Simulation summary

When the (1 0 0) face of Ti3Ta (Imm2, #44) (7.0 Å slab) is calculated with r2SCAN+D3(BJ)-ATM+SOC (remark: doubtful: it includes the strain energy of another functional's geometry), the surface energy is 2.47 J/m2.

We ran GGA-PBEsol on the (1 0 0) face of TiNb2Ge2 (P4/mbm, #127) (6.7 Å slab) and found that its work function is 4.14 eV.

When a neutral Ga-on-Cu antisite in Cu2Ga2SeTe3 (C2) (32-atom cell) is calculated with HSE06 hybrid DFT, the theoretical widest gap near the Fermi level is 0.764 eV and the theoretical gap between filled and empty levels is 0.000 eV.

When Ce on the W site in hexagonal WSi2 (P6_222, #180) (1 of 9 replaced) is calculated with r2SCAN meta-GGA, the substitution energy is 2.80 eV.

When the (0 1 0) face of Pb3SSe2 (P2_1/m, #11) (6.4 Å slab) is calculated with TPSS, the electron affinity is 3.74 eV.

When Al on the Mn site (4-fold site) in CuMn5S8 (I-4m2, #119) (1 of 10 replaced) is calculated with SevenNet-0 (machine-learned potential), the substitution energy is -1.07 eV.

We ran GGA-PBEsol on In5Sn3 (P4/mmm) and found that its density of states within about 0.4 eV of the Fermi level is 0.464 states/eV per atom.

We ran GGA-PBEsol on PtCo2Ru2Al5 (C2/m) and found that its formation energy is -0.47 eV/atom.

We ran HLE16 on MgHg2ZnTe4 (R3m, #160) and found that its hole mass (harmonic mean over directions) is 0.204 m_e.

We ran r2SCAN+rVV10 on the (1 0 0) face of CoPt3 (I4/mmm, #139) (3.8 Å slab) and found that its work function is 5.37 eV.

When TaW2Mo (F-43m, #216) is calculated with HSE12s, the density of states within about 0.4 eV of the Fermi level is 0.383 states/eV per atom.

We ran GGA-PBEsol on AgAlSiTe3Se (P1) and found that its transverse speed of sound in a polycrystal is 1.903 km/s and its elastic Debye temperature is 206.9 K.

When V2W2B3C (Cm, #8) is calculated with SCAN, the density of states within about 0.4 eV of the Fermi level is 0.443 states/eV per atom.

When the (0 1 0) face of AgH3NBr (P2_1/m, #11) (8.9 Å slab) is calculated with vdW-DF2, the theoretical band gap is 2.30 eV.

We ran GGA-PBEsol on Ba2Pt2Ga2SnPbGe2 (C2, #5) and found that its volume is 23.3 Å³/atom.

We ran HSE06 hybrid DFT on the (11-20) surface of GaBNP (P3m1) (6.4 Å film) and found that its electron affinity is 3.34 eV.

We ran AM05 on Mn4VPtC2 (Immm, #71) and found that its density of states within about 0.4 eV of the Fermi level is 1.011 states/eV per atom.

When a neutral N monovacancy in Zr3TaC2N2 (R-3m, #166) (32-atom simulation cell) is calculated with GGA-PBEsol, the density of states within about 0.4 eV of the Fermi level is 0.292 states/eV per atom.

When a neutral Si-on-Pd antisite defect in ZrPdSi (Pnma, #62) (24-atom supercell, elemental reference states) is calculated with PET-OMat-S+D3(BJ) (machine-learned potential), the formation energy is 1.20 eV.

When the (110) surface of AuBi (Fm-3m) (14.4 Å film) is calculated with GGA-PBEsol, the density of states within about 0.2 eV of the Fermi level is 0.502 states/eV per atom.

When the (100) surface of TiFe2Al5 (I4/mmm) (7.8 Å film) is calculated with r2SCAN meta-GGA, the work function is 4.39 eV.

We ran WC on a neutral Ti vacancy (site 1 of 3) in MgTi5Ni6 (C2/m) (24-atom cell, from the pure elements) (remark: doubtful: it includes the strain energy of another functional's geometry) and found that its formation energy is 1.07 eV.

We ran GGA-PBEsol on Bi on the Nb site in Cr2Ti3NbN6 (P3m1, #156) (1 of 4 replaced) and found that its density of states within about 0.4 eV of the Fermi level is 0.439 states/eV per atom, its spin polarisation near the Fermi level is 3.74 %, its net spin moment of the cell is 14.61 μB and its largest spin moment on one atom is 2.000 μB.

We ran GGA-PBEsol on a neutral O interstitial defect in TiMo3Se7Te (P1, #1) (24-atom simulation cell) and found that its density of states within about 0.4 eV of the Fermi level is 0.184 states/eV per atom.